Simulation summary

Within RPBE//r2SCAN+rVV10, the reaction H2 → H* + H* (dissociative adsorption) on bare W(110) surface (surface supercell of 1.13 nm²) (remark: not checked against measurements) is found to have an adsorption energy before reaction, E(adsorbed) − E(separated) of -0.23 eV and an energy of the product relative to the separated reactants of -1.22 eV.

Within ωB97M-V//r2SCAN+rVV10, the reaction SiMe3Cl → SiMe3* + Cl* (dissociative adsorption) on clean α-Al$_2$O$_3$(0001) surface (surface supercell of 1.37 nm²) (remark: not checked against measurements) is found to have an adsorption energy before reaction, E(adsorbed) − E(separated) of -1.14 eV, an energy of the product relative to the separated reactants of -1.89 eV and a best-site reaction energy, separated reactants to product (best of the sites found) of -2.18 eV.

Within rev-vdW-DF2//r2SCAN+rVV10, the etch step (*Si)(*SiH)2SiF + HCl(g) → (*Si)(*SiH)SiClF + *SiH2 (HCl breaking the Si-Si chain bond) on Si(110), with one H on each top Si atom (1.25 nm² cell) (remark: not checked against measurements) is found to have an E$_{ads}$ = E(surface + reactant) − E(surface) − E(reactant) of -0.22 eV and an E(product) − E(separated reactants) of 0.12 eV.

The reaction OH* + MeSO3H → O3SMe* + H2O (surface group's replacement) on α-cristobalite SiO$_2$(101) with single silanols (one OH per surface Si) at 4.9 per nm² (surface supercell of 1.63 nm²) was studied in r2SCAN+rVV10 (remark: not checked against measurements), where its adsorption energy before reaction, E(adsorbed) − E(separated) equals -1.03 eV, its energy of reaction between isolated reactants and isolated products equals -0.27 eV, its energy of the separated products relative to the separated reactants, at the best site found equals -0.33 eV, its reaction energy from separated reactants to adsorbed products, before desorption equals -0.83 eV and its ΔE$_{des}$ of the gaseous product equals 0.55 eV.

Within HSE06-D3(BJ)//r2SCAN+rVV10, the reaction O-InCl2* + H2O → O-InCl(OH)* + HCl (co-reactant's ligand exchange; following O-H* + InCl3 → O-InCl2* + HCl; the grafted In is bonded to three O of the surface) on amorphous InGaZnO$_4$ with 6.9 OH/nm² (surface supercell of 1.16 nm²) (remark: not checked against measurements; one patch of a glass that a learned potential made) is found to have an adsorption energy before reaction, E(adsorbed) − E(separated) of -1.03 eV and an energy of reaction between isolated reactants and isolated products of 0.68 eV.

The reaction O-ZnEt* + O3 → O-Zn(OOOEt)* (oxidant's insertion; following O-H* + ZnEt2 → O-ZnEt* + C2H6; the grafted Zn is bonded to one O and one OH of the surface) on wurtzite ZnO(0001) with a bridging hydroxyl coverage of 5.6 OH/nm² (surface supercell of 1.08 nm²) was studied in HSE06-D3(BJ)//r2SCAN+rVV10 (remark: not checked against measurements; an electron probably moves on adsorption; its electronic state is in doubt; the polar slab has an unscreened field; the surface has already gained unpaired spins), where its adsorption energy before reaction, E(adsorbed) − E(separated) equals -1.24 eV.

Within r2SCAN+rVV10, the reaction Si3H8(g) → SiH(SiH3)2* + H* (dissociative adsorption) at two bonded surface atoms (bare Ge and bare Ge) on otherwise hydrogen-covered germanium (110) surface (surface supercell of 1.36 nm²) (remark: not checked against measurements) is found to have an adsorption energy before reaction, E(adsorbed) − E(separated) of -0.54 eV and an energy of the product relative to the separated reactants of -1.84 eV.

Within RPBE//r2SCAN+rVV10, the reaction O-H* + SiMe3(NMe2) → O-SiMe3* + HNMe2 (first ligand exchange) on m-HfO$_2$($\bar{1}$11) surface with mixed hydroxylation, 2.3 bridging and 2.3 terminal OH per nm² (surface supercell of 1.31 nm²) (remark: not checked against measurements) is found to have an adsorption energy before reaction, E(adsorbed) − E(separated) of 0.63 eV.

Within rev-vdW-DF2//r2SCAN+rVV10, the ligand transfer F* + SiCl(CH3)3 → Cl* + SiF(CH3)3, which hands Cl to a top Zr atom (originally bonded to 6 F) on beta-ZrF$_4$ (100) (cell area 1.54 nm²) (remark: not checked against measurements) is found to have an E$_{ads}$ of the reactant prior to reaction (more negative = stronger binding) of -0.82 eV, an E$_{rxn}$, isolated reactants to isolated products of -0.08 eV, a reaction energy from the separated reactants to the adsorbed products, before desorption of -0.73 eV and an energy change on desorption of the gaseous product of 0.65 eV.

The etch step HF(g) → F (on 1 Ti) + H (on 1 O) (HF splitting its H-F bond, starting over Ti and O) on hydroxylated anatase TiO$_2$(001) carrying 4.7 singly coordinated OH per nm² (cell area 1.28 nm²) was studied in r2SCAN+rVV10 (remark: not checked against measurements), where its E$_{ads}$ of the reactant prior to reaction (more negative = stronger binding) equals -0.37 eV and its E(product) − E(separated reactants) equals -0.61 eV.

The reaction SiCl4(g) → SiCl3* + Cl* (dissociative adsorption) at the two atoms of one dimer (bare Ge and bare Ge) on 2×1-reconstructed Si(001), otherwise H-terminated (surface supercell of 2.36 nm²) was studied in RPBE//r2SCAN+rVV10 (remark: not checked against measurements), where its adsorption energy before reaction, E(adsorbed) − E(separated) equals 0.28 eV and its energy of the product relative to the separated reactants equals -0.80 eV.

The etch step (*Si)3CH + HCl(g) → (*Si)2CH2 + *SiCl (HCl breaking the C-Si back bond) on 4H-SiC(000$\bar{1}$) with a single hydrogen atom chemisorbed on each first-layer C atom (in-plane cell area of 0.98 nm²) was studied in r2SCAN+rVV10 (remark: not checked against measurements; on the hexagonally stacked one of this polytype's two terraces), where its E$_{ads}$ = E(surface + reactant) − E(surface) − E(reactant) equals -0.16 eV.

The etch step *Mg + *OH + HBr(g) → *Mg-Br + H2O(g) (HBr turning OH into H2O; once the site has reacted with 1 HBr) on adsorbate-free MgO(100) (in-plane cell area of 1.41 nm²) was studied in HSE06-D3(BJ)//r2SCAN+rVV10 (remark: not checked against measurements), where its E$_{ads}$ = E(surface + reactant) − E(surface) − E(reactant) equals -0.76 eV, its E(separated products) − E(separated reactants) equals 0.30 eV, its reaction energy from separated reactants to adsorbed products equals 0.18 eV and its E$_{des}$ of the gaseous product equals 0.12 eV.

The reaction NH2* + aniline → NHPh* + NH3 (surface group's replacement) on GaN(10$\bar{1}$0) fully covered by NH$_2$ on the top Ga sites and H on the top N sites, one per site (surface supercell of 0.99 nm²) was studied in HSE06-D3(BJ)//r2SCAN+rVV10 (remark: not checked against measurements), where its adsorption energy before reaction, E(adsorbed) − E(separated) equals -0.79 eV, its energy of reaction between isolated reactants and isolated products equals -0.28 eV, its energy of the separated products relative to the separated reactants, at the best site found equals -0.38 eV, its reaction energy from separated reactants to adsorbed products, before desorption equals -0.77 eV and its ΔE$_{des}$ of the gaseous product equals 0.48 eV.

The reaction NH3 → NH2* + H* (dissociative adsorption) on Mo(110), with half a layer of O in threefold hollows (2×1) (1.12 nm² cell) was studied in rev-vdW-DF2//r2SCAN+rVV10 (remark: not checked against measurements), where its adsorption energy before reaction, E(adsorbed) − E(separated) equals -1.10 eV, its energy of the product relative to the separated reactants equals -0.71 eV and its best-site reaction energy, separated reactants to product (best of the sites found) equals -1.35 eV.

The ligand transfer F* + SiCl4 → Cl* + SiFCl3, which hands Cl to a top Hf atom (originally bonded to 6 F) on amorphous form of HfOF$_2$ (cell area 1.39 nm²) was studied in ωB97M-V//r2SCAN+rVV10 (remark: not checked against measurements; one site of one small amorphous model), where its E$_{ads}$ of the reactant prior to reaction (more negative = stronger binding) equals -0.71 eV, its E$_{rxn}$, isolated reactants to isolated products equals -0.16 eV, its reaction energy from the separated reactants to the adsorbed products, before desorption equals -0.57 eV, its energy change on desorption of the gaseous product equals 0.41 eV and its net reaction energy including product desorption, relative to the separated reactants, for the lowest-energy surface form found equals -0.27 eV.